Within the study of adsorption in HSE06+D4 (starting from r2SCAN's structures), the (100) surface of Ta2NiAs in P21/m is found to have a H adsorption energy (HSE06+D4) of -0.93 eV.

Within the study of adsorption in HSE06+D4 (starting from r2SCAN's structures), a (102) slab of SrBePF in P4/nmm, tetragonal is found to have a H adsorption energy (HSE06+D4) of 1.12 eV.

The (11-26) surface of Zr4O in R-3 was studied in the study of adsorption in HSE06+D4 (starting from r2SCAN's structures), where its H adsorption energy (HSE06+D4) equals -1.51 eV.

Within the study of adsorption in HSE06+D4 (starting from r2SCAN's structures), a (100) slab of epsilon-iron monosilicide (remark: on one of two sides that nearly tie) is found to have a H adsorption energy (HSE06+D4) of -0.50 eV.

Within the study of adsorption in HSE06+D4 (starting from r2SCAN's structures), a (110) slab of KPd4Sn2 in I4/mcm, tetragonal is found to have a H adsorption energy (HSE06+D4) of -0.97 eV, an adsorption energy E_ads of CO calculated using HSE06 with the D4 dispersion correction of -2.09 eV and a HSE06-D4 adsorption energy of H relative to that of CO of 1.12 eV.

Within the study of adsorption in HSE06+D4 (starting from r2SCAN's structures), the (210) surface of HfTiAs in Pnma is found to have a H adsorption energy (HSE06+D4) of -1.47 eV, a N adsorption energy (HSE06+D4) of -2.82 eV and a HSE06+D4 adsorption energy difference (H minus N) of 1.35 eV.

Within the study of adsorption in HSE06+D4 (starting from r2SCAN+rVV10's structures), the (010) surface of Al3AsTe3 in Cm (remark: at this coverage) is found to have a H adsorption energy (HSE06+D4) of 0.62 eV.

A (102) slab of HgBeTe2 in I-42d, tetragonal was studied in the study of adsorption in HSE06+D4 (starting from r2SCAN's structures), where its H adsorption energy (HSE06+D4) equals 1.36 eV.